First-principles data

Compound, Space group, Case, Method, Remark, Result, experiment
Na3LiP2O7, C2221, -, r2SCAN meta-GGA, -, na 1.526; refractive index for light polarized along the b axis 1.521; refractive index for light polarized along the c axis 1.530, -
monoclinic vanadium sesquioxide, -, -, r2SCAN meta-GGA, -, Curie–Weiss θ -92 K; velocity of the slowest spin waves 17 km s⁻¹, V2O3 (R-3c): Curie-Weiss temperature -600 K (metallic state)
CaN, C2/m, at a temperature of 600 K, r2SCAN meta-GGA, -, four-phonon scattering as a percentage of all scattering of heat-carrying phonons 8; wave-like tunneling share of κL in percent 9, -
TiFeAs, P4/nmm, -, r2SCAN + SOC, -, Fe orbital moment for magnetization along the c axis 0.054 μB; orbital magnetic moment of titanium with spins along the a axis -0.012 μB; orbital magnetic moment of iron with spins along the a axis 0.055 μB, -
Ba2NiIr3O12, C2/m, -, r2SCAN+U, -, "unsigned on-site spin magnetic moment (Ni, w/ SOC) 0.14 μB; net spin magnetisation including spin-orbit coupling 0.54 μB per formula unit", -
YBiNi2O6, R3, -, r2SCAN meta-GGA, -, Curie temperature TC 170 K; magnetic transition temperature from mean-field theory (MFT) 237 K; Curie–Weiss θ -241 K; magnon bandwidth W 67 meV, -
PbBi2CdO6, R3, -, r2SCAN meta-GGA, -, rms atomic displacement of lead per Cartesian direction at 298 K 0.084 Å; rms atomic displacement of bismuth per Cartesian direction at 298 K 0.096 Å; rms atomic displacement of cadmium per Cartesian direction at 298 K 0.096 Å; rms atomic displacement of oxygen per Cartesian direction at 298 K 0.106 Å, -
Rh2Pt5, C2/m, -, r2SCAN + SOC, -, magnetocrystalline anisotropy constant 4.65 MJ/m³; E_MAE 1.5 meV per magnetic atom; anisotropy field Ba 27 T; κ (magnetic hardness) 5.52; theoretical maximum energy product 38 kJ/m³, -
ZrNiRhIr, Pmmm, -, r2SCAN meta-GGA, -, ηQ(Ni) 0.09, -
Ca2Ru3O8, C2/m, -, r2SCAN shifted to the HSE06 gap, -, optical absorption coefficient for vertical transitions at a wavelength of 589 nm 18 per μm, -
RaPbSi2O6, Cmcm, at 300 K, r2SCAN meta-GGA, -, lattice thermal conductivity (κl) along [100] 1.7 W m-1 K-1; κ_lat (c axis) 2.6 W m-1 K-1, -
LaP5O14 (lanthanum pentaphosphate), P2_1/c, at a temperature of 300 K, r2SCAN meta-GGA, -, intragranular κ_lat along the a axis (grain size 100 nm) 1.7 W m-1 K-1; lattice thermal conductivity κL of an individual 100 nm crystallite along the b axis 0.61 W m-1 K-1; phonon thermal conductivity in the c direction inside one 100 nm grain 1.2 W m-1 K-1, -
B-terminated ReB2(0001) (rhenium diboride structure)–Pt(111) interface, -, -, r2SCAN+rVV10, -, equilibrium contact angle 56 degrees, -
TiTaNb, P3m1, -, r2SCAN meta-GGA, -, AU 0.22, -
ordered Ba1.5Ca0.5Si, Ibam, V_Ca, HSE06 hybrid DFT, further charges may be stable, transition level ε(3+/2+) measured from the VBM 0.00 eV; transition level ε(3+/2+) measured down from the CBM 0.34 eV; transition level ε(2+/2-) measured from the VBM 0.10 eV; transition level ε(2+/2-) measured down from the CBM 0.24 eV, -
Sr3LaV2O8, Amm2, -, r2SCAN+U shifted to the HSE06 gap, -, optical absorption coefficient for vertical transitions at a wavelength of 589 nm 36 per μm, -
Fe2Ni6Ir, C2/m, -, r2SCAN + SOC, -, magnetocrystalline anisotropy constant 1.24 MJ/m³; E_MAE 0.098 meV per magnetic atom; anisotropy field Ba 2.5 T; κ (magnetic hardness) 0.99; theoretical maximum energy product 317 kJ/m³, -
Ba2WO3F4, Cc, "O_i, under the most favorable growth conditions for the defect", r2SCAN with HSE06 band edges, -, E_form at the VBM (q = +2) -0.56 eV; E_form at the VBM (q = +1) 0.65 eV, -
Ba5Au2Zn5, C2/m, 197Au Mössbauer spectrum, r2SCAN meta-GGA, -, quadrupole splitting ΔEQ of Au 2.81 mm/s; electric field gradient Vzz at Au 25.5 ×10²¹ V/m²; ηQ(Au) 0.48, -
CoIrBi6, C2/m, -, r2SCAN+rVV10, -, abs(CQ) for Ir 48.9 MHz; highest-frequency Ir NQR line 24.8 MHz, -
BaBiCr2O8, C2/m, -, r2SCAN meta-GGA, -, spin wave stiffness parameter Dsw 644 meV Å²; exchange stiffness A 1.2 pJ/m, -
AlPO4 (aluminum phosphate), P2_1, -, r2SCAN meta-GGA, signs depend on the cell's orientation, EO coefficient r22 -0.04 pm/V; EO coefficient r32 -0.02 pm/V, -
Rb2LiNpCl6, C2/m, -, r2SCAN+rVV10, -, μ_Np 3.67 μB, -
CrZrTi2S6, R3, -, r2SCAN + SOC, -, Cr orbital moment for magnetization along the c axis -0.016 μB; Zr orbital moment for magnetization along the c axis -0.006 μB; orbital magnetic moment of chromium with spins along the a axis -0.015 μB, -